| Compound | System | Functional | ¹⁷O hyperfine coupling (A_xx + A_yy + A_zz)/3 [MHz] | Electron–nuclear dipolar coupling constant T for ¹⁷O (A∥ = A_iso + 2T) [MHz] | net unpaired spin inside the atomic Voronoi polyhedron [electrons] |
|---|---|---|---|---|---|
| monoclinic hafnia | Lu–Ta defect pair (Lu_Hf–Ta_Hf), charge -1, spin 1/2, about C1 symmetry, nucleus: O with 3 Hf at 2.11 to 2.27 Å and 1 Ta at 2.20 Å, 2.2 Å from the atom with the most spin | PBEsol on HSE06 geometries | 1.06 | -3.92 | 0.043 |